Calculated properties

Mo(CH$_{2}$CHCH$_{2}$)$_{4}$ (g) + 12 H$_{2}$O (g) = Mo (s) + 12 CO (g) + 22 H$_{2}$ (g) / ωB97M-V with measured sublimation enthalpies (remark: this method missed its lab check) / reaction enthalpy at 298 K: 13.07 eV
bare Ru(0001), band of the C-H stretch of CH3 bonded to Ru and Si (the 2nd highest in wavenumber of 3 such; one mode per cell) at the reacting site before the step Cl* + SiMe3* → SiMe3Cl (earlier: SiMe3Cl dissociates at its bond to Cl), 1.0 nm² cell / rev-vdW-DF2 (remark: such values missed their lab check in r2SCAN+rVV10) / harmonic frequency: 2566 cm-1
Cl-capped Si(100)-(2×1) dimer surface, one Cl per dimer atom, after F substitution of 5.1 Cl per square nanometre, 1.18 nm² surface cell / r²SCAN+rVV10 (remark: from a provisional projection) / arithmetic mean of the F-Si ICOHP over added F atoms bonded to 1 Si: -8.15 eV / ICOBI-derived mean bond order of F–Si bonds formed by added F having 1 Si in the first coordination shell: 0.67
one Pd adatom on pristine θ-TaN(0001) with Ta termination, non-reacted adsorption configuration / RPBE (remark: the same calculation in r2SCAN+rVV10 missed its lab check) / energy gain on adsorption of an isolated atom, E(slab) + E(free atom) − E(adatom/slab): 4.34 eV
hydroxylated monoclinic HfO2(001), with 7.6 bridging OH per nm², reaction O-H* + HfCl4 → O-HfCl3* + HCl (first ligand exchange), 1.06 nm² cell / r²SCAN+rVV10 (remark: the saddle covers only a later part of the step) / Bader net atomic charge on the reacting H atom, transition state: 0.46 e / Bader net atomic charge on the reacting Hf atom, transition state: 2.58 e / Bader net atomic charge on the reacting Cl atom, transition state: -0.52 e
anatase (titanium(IV) oxide), (N$_\text{O}$–F$_\text{O}$) defect complex, charge 0, atom: Ti with 4 O at 1.82 to 2.09 Å, 1 N at 1.91 Å and 1 F at 2.08 Å, 1.9 Å from the defect / r²SCAN / Ti Bader charge q (ground state): 2.25 e / change in Ti Bader charge relative to the perfect crystal: -0.08 e
isolated Rb⁰–Lu⁰ atom pair, lowest electronic state located, positive if the negative end points away from Lu / scalar-relativistic r²SCAN / dipole moment μ at an interatomic distance of 1.4 Å: -0.41 D / dipole moment μ at an interatomic distance of 1.5 Å: -0.71 D / dipole moment μ at an interatomic distance of 1.6 Å: -1.62 D / dipole moment μ at an interatomic distance of 1.8 Å: -2.82 D / dipole moment μ at an interatomic distance of 2 Å: -3.41 D / dipole moment μ at an interatomic distance of 2.2 Å: -4.09 D
β-trisilicon tetranitride, (C$_\text{Si}$–C$_\text{Si}$) defect complex, charge -2, Cs symmetry, local vibrational mode: the 2nd highest of 3 found about its light atoms, in a phonon gap / HSE06 at r²SCAN's lattice (remark: its lab check passed, but had no case like this; further local modes may be missing) / harmonic wavenumber for a supercell of 84 lattice sites with single-k-point sampling: 785 cm-1
lead zirconate titanate 50/50 (Pb$_{2}$ZrTiO$_{6}$) in R3m, point defect Zn$_\text{Pb}$, lattice site of multiplicity 3 and Wyckoff letter a, bonded to 9 O, bond lengths averaging 2.77 Å / r²SCAN / number of unpaired spins in charge state +1: 1 / number of unpaired spins in charge state 0: 0.0 / number of unpaired spins in charge state -2: 0.0
c-boron nitride, point defect P$_\text{i}$, net charge +1 per defect, number density 1 x 10^20/cm^3, scattering by free charge carriers excluded / HSE06 (partly with r²SCAN force constants) + T-matrix and Boltzmann transport (remark: the same calculation in r2SCAN missed its lab check on dopants that give free carriers; the defect's scattering is probably a little low) / phonon thermal conductivity at 200 K: 388 W/m-K / phonon thermal conductivity at 400 K: 236 W/m-K / phonon thermal conductivity at 600 K: 211 W/m-K
α-cristobalite SiO2(101) with 4.9 Si-H per nm², etch step (*O)3SiH + HCl(g) → (*O)2SiHCl + *OH (HCl breaking the Si-O back bond), 1.63 nm² surface cell / HSE06-D3(BJ)//r²SCAN+rVV10 (remark: r2SCAN+rVV10 missed its lab check on barriers) / activation energy E$_{a}$ with respect to the adsorbed reactant state: 1.32 eV / transition-state energy relative to the separated reactants: 1.05 eV / E$_{a}$,rev: 0.39 eV / overall barrier height (largest energy of any state relative to any preceding state): 1.32 eV
aqueous-phase scission of the silicon–nitrogen bond in Si(OH)$_{3}$-NHBH$_{2}$ (a molecular model for SiBN) by the HF$_{2}$⁻ ion, 3 extra explicit H2O, [etchant] = 1 M, associative pathway / r²SCAN-D4/SMD//B3LYP-D4 (remark: this method missed its lab check; in ωB97M-V/SMD it lies below a neighboring minimum, so is no barrier from that side) / free energy of the hydrogen-transfer transition state TS2 with respect to the isolated reactants at 25 °C: 54.7 kJ/mol
non-crystalline InGaZnO$_{4}$ formed by cooling at 3 kelvin per picosecond, In atom (bonded to 5 O; 2.46 Å from the defect) at an O vacancy holding one H (charge -1; as H on metal; the missing O was bonded to 1 In and 2 Ga; nearest metals Ga at 1.6 Å, In at 1.6 Å, Ga at 2.2 Å, In at 3.1 Å and Ga at 3.6 Å) / r²SCAN (remark: not checked against measurements; a learned potential made the glass; metals trap two of the electrons, and in HSE06 such forms are almost never as stable as charge +1; without the cell's charged background, about 0.2 eV higher per unit of positive charge; with the core hole its sign may differ) / In 1s BE shift (initial state only) vs. mean In BE of the defect-free film: -0.14 eV / initial-state In 1s core-level shift (CLS) from the same atom's binding energy in the pristine structure: -0.17 eV
anatase-phase TiO$_{2}$ with 2 Ti replaced by Sc and 2 O replaced by Cl in a cell of 8 formula units, lowest-energy configuration in the search, zero-stress geometry, symmetry P1, a ≤ b along the parent anatase axes, single-domain crystal at constant strain, 0 K / GGA-PBEsol (remark: the same calculation in r2SCAN+rVV10 missed its lab check) / orientationally averaged static dielectric constant: 24.6 / total (electronic + ionic) dielectric constant along a: 28.2 / static κ along the b axis: 38.9 / c-axis static κ: 6.81
zinc-blende ZnS in F-43m, Na on Zn's site next to interstitial H, charge 0, C3v symmetry, local vibrational mode: the highest of 8, mainly a stretch of S-H / PBEsol at r²SCAN's lattice / harmonic wavenumber for a supercell of 64 lattice sites with single-k-point sampling: 2498 cm-1
Pca2₁ ZrO$_{2}$ with 6.25% Ba on cation sites, compensated by vacancies on 3.12% of O sites, zero external stress, one Zr$_{30}$Ba$_{2}$O$_{62}$ SQS supercell, one domain, index 1 for the long axis and 3 for the polar axis, pointing along P relative to fluorite / r²SCAN (remark: not checked against measurements) / elastic constant C$_{44}$: 79 GPa / elastic constant C$_{55}$: 68 GPa / elastic constant C$_{66}$: 91 GPa
diamond (carbon), point defect Al$_\text{C}$, charge 0, spin 1/2, about C3v symmetry, nucleus: Al with 4 C at 1.77 to 1.84 Å, part of the defect, 1.84 Å from the atom with the most spin / HSE (remark: the isotropic part lacks core polarization) / smallest-magnitude principal value of the ²⁷Al hyperfine tensor: 5.12 MHz / aluminum-27 A-tensor principal value ranked second by magnitude: -67.9 MHz / principal ²⁷Al hyperfine coupling of largest magnitude: -67.9 MHz
clean (111) surface of copper, reaction 2 C6H5S* → (C6H5S)2 at a full inhibitor layer of benzenethiol (bound by PhSH → C6H5S* + ½ H2; 5.4 per nm²), 1.48 nm² supercell / r²SCAN+rVV10 (remark: this method missed its lab check on layers' densities and losses) / reaction energy including product desorption: 2.64 eV
F on O's site in amorphous In2O3, at an O site originally bonded to In at 2.13 Å, In at 2.14 Å, In at 2.31 Å, In at 2.34 Å / HSE (remark: a learned potential made the glass; not checked against measurements; one site in one model; the ion has left its site, so it's more like an interstitial near a neutral vacancy) / (1+/1-) transition level below the conduction band: -0.54 eV
gas-phase ion-pair formation e⁻ + GeCl2(thf) → GeCl(thf)⁺ + Cl⁻ + e⁻, thf: tetrahydrofuran / PBE0-D3(BJ)//ωB97X-D3(BJ) (remark: not checked against measurements) / thermodynamic threshold (T = 0 K): 6.54 eV
S substituting for Ni at the Σ7 (321)[-111] symmetric tilt grain boundary in CsCl-type NiAl, 1.09 solute atoms per nm² / LAK + Landauer transport (remark: the same calculation in r2SCAN missed its lab check on pure metals' clean boundaries; may not be converged) / RA_doped − RA_clean: 0.272 fΩ m² / RA: 1.06 fΩ m² / ⟨R⟩, average electron reflection probability: 52.6 % / Landauer conductance divided by cross-sectional area: 0.4947 ×10¹⁵ S/m²
the gas-phase dissociative electron attachment e⁻ + CH2=CHCN → C2H3 + CN⁻, parent molecule: acrylonitrile / PBE0-D3(BJ)//ωB97X-D3(BJ) (remark: not checked against measurements) / thermodynamic threshold (T = 0 K): 1.90 eV
gaseous HfCpH2, name: (cyclopentadienyl)dihydridohafnium / CCSD(T)//ωB97X-D3(BJ) (remark: not checked against measurements; a ground state's spin is unsure) / adiabatic EA: 0.52 eV / anion VDE: 0.61 eV
Ni2Si in Pnma, O migration by the interstitial mechanism, at the highest saddle for diffusion along [010], O next to 1 Si and 2 Ni / r²SCAN (remark: rough, from a coarse k-mesh) / defect relaxation volume: 10.7 Å3